Task: estimate the r2SCAN+rVV10 result for the band of the umbrella of CH3 bonded to C (3 modes per cell) at the reacting site after the step O-HfCl3* + tBuOH → O-HfCl2(OtBu)* + HCl (earlier: HfCl4 binds at O-H and loses Cl as HCl) on α-cristobalite SiO2(101) surface with 4.9 single silanol groups per nm² (slab model with a cell area of 1.6 nm²) (remark: such values missed their lab check in r2SCAN+rVV10; the product may have lower forms).
Answer: harmonic wavenumber (intensity-weighted mean) 1389 cm-1

Task: estimate the r2SCAN+rVV10 result for the band of the symmetric As-H stretch of AsH2 bonded to Ge (mixed with the Si-H stretch of SiH bonded to three Si; one mode per cell) at the reacting site after the step AsH3(g) → AsH2* + H* (at two bonded surface atoms (bare Ge and bare Ge)) on otherwise hydrogen-terminated Si(110) surface (slab model with a cell area of 1.3 nm²) (remark: the product may have lower forms).
Answer: mean length of the stretching bonds 1.521 Å, Cartesian force constant between the bond's two atoms (along the bond) 16.8 eV/Å² and share of the named motion in the band 52 %

Task: estimate the harmonic transition-state theory on optB88-vdW//rev-vdW-DF2 result for the reaction Ru(C6H6)(chd)* → Ru(C6H6)* + chd* on Ru(10-15) precovered with 5.9 NH per nm² (1.69 nm² cell, chd: 1,3-cyclohexadiene) (remark: the same calculation in rev-vdW-DF2 missed its lab check on clean surfaces' barriers; the layer rearranges into a higher form than its reference, and a lower one may exist; the barrier may be far too high, as the path may not begin at the reactant's lowest pose; the search may have missed a lower arrangement of the layer; DFT didn't follow the whole path; may be too fast, as any rise to the separated fragments isn't counted).
Answer: log10 of the forward rate constant in s⁻¹ (200 °C) 1.5, log10 of the forward rate constant in s⁻¹ (300 °C) 3.4 and log10 of the forward rate constant in s⁻¹ (400 °C) 4.8

Task: estimate the DFT (PBEsol) result for randomly placed Ta atoms on Ti sites in titanium(III) nitride (Fm-3m) (concentration 6% on the titanium sublattice, 2.9 per 100 sites overall).
Answer: typical distance from Ta to the nearest Ta 4.49 Å, typical distance from Ta to the nearest Ti 2.99 Å, typical distance from Ta to the nearest N 2.12 Å, typical distance from Ti to the nearest Ti 2.96 Å, typical distance from Ti to the nearest N 2.10 Å and typical distance from N to the nearest N 2.97 Å

Q: What does r2SCAN+rVV10 give for one adsorbed Na atom on an Ir(100) substrate (remark: this method missed its lab check on barriers)?
A: The hopping diffusion barrier in the easiest direction is 0.137 eV.

Q: What does one-shot HSE06 on r2SCAN+rVV10 orbitals and geometries give for a freestanding HfO2 membrane with (001) faces and 6 cation layers, derived from the monoclinic P21/c polymorph (2x1 cell, bare film, Nd-doped at 2 Hf sites with 1 O vacancy, cell area 53 Å², dopants in the 2nd cation layer) (remark: not checked against measurements)?
A: The solution energy (taking up hexagonal Nd2O3 and giving off monoclinic HfO2) is 0.576 eV per Nd.

Task: estimate the LAK on r2SCAN geometries result for an O atom (bonded to 2 Ga and 1 Zn; to 3 Ga and 1 Zn without the defect; 3.12 Å from the defect) at interstitial H (charge +1; as a hydroxyl; nearest metals Ga at 2.4 Å, Ga at 2.5 Å, Ga at 2.7 Å, Ga at 3.1 Å and Ga at 3.4 Å) in a-Ga-Zn-O (cation ratio Ga:Zn = 5:1) (remark: such values missed their lab check; a learned potential made the glass; includes a lasting rearrangement of the glass).
Answer: quadrupole coupling C_Q of ¹⁷O 4.64 MHz

Task: estimate the r2SCAN+rVV10 result for a shorted capacitor of polar (Pca21) Hf0.5Zr0.5O2 (001) between Mo(110) electrodes (8 cation planes thick, ordered alloy, bcc Mo strained to fit the film, abrupt single-domain model, polarization counted from cubic fluorite, with Zn in place of all the outermost cations and 1 O removed for each outermost cation at its top interface) (remark: not checked against measurements; such voltages were far off in lab checks, mostly with the wrong sign).
Answer: built-in voltage (top electron barrier minus bottom, at zero displacement field) 0.59 V

Task: estimate the PBE0-D3(BJ)/SMD//B3LYP-D4 result for the Hf–O bond-breaking reaction in the etching of HfO2 by aqueous HF2⁻ with NH4⁺, modeled by the Hf(OH)3-OHf(OH)3 cluster (3 more waters included explicitly, 1 mol dm⁻³ etchant with its components already associated, metal first takes up the new ligand) (remark: this method missed its lab check; the metal has fewer neighbors than in many solids, so may react far more easily than its film; the metal may hold too few waters; ωB97M-V's barriers on metals are below measured ones; forms with a further bridge, which can be much lower, were left out).
Answer: Gibbs energy barrier at 25 °C (largest rise from the reactants or any minimum reached first) 50.9 kJ/mol and log10 of the Eyring rate per bond in s⁻¹ (25 °C, 1 mol/L of preassociated etchant) 3.9

Task: estimate the detailed balance with unit sticking on RPBE//rev-vdW-DF2 result for adsorbed Al(CH2CHCH2)(N(CH3)2)2 on Ni2Al3(10-11) with Al termination (remark: the same calculation in rev-vdW-DF2 missed its lab check on binding energies).
Answer: log10 of the desorption rate constant in s⁻¹ (200 °C) 7.0, log10 of the desorption rate constant in s⁻¹ (300 °C) 9.6 and log10 of the desorption rate constant in s⁻¹ (400 °C) 11.4

Q: What does LAK on r2SCAN geometries give for an O atom (bonded to 2 In and 2 Zn; 2.78 Å from the defect) at an O vacancy holding one H (charge +1; as H on metal; the missing O was bonded to 2 In and 2 Zn; nearest metals Zn at 1.8 Å, In at 2.0 Å, In at 2.5 Å, Zn at 2.7 Å and In at 3.5 Å) in amorphous phase of In-Ga-Zn-O with 2:1:3 cation stoichiometry (remark: such values missed their lab check; a learned potential made the glass)?
A: The quadrupole coupling C_Q of ¹⁷O is -2.16 MHz.

Q: What does DD-RSH-CAM give for interstitial O in galena (PbS) (Fm-3m) (remark: a further charge may be stable; a lower state may be missing; this method missed its lab check)?
A: The highest stable charge is 0.00 e and the lowest stable charge is -2 e.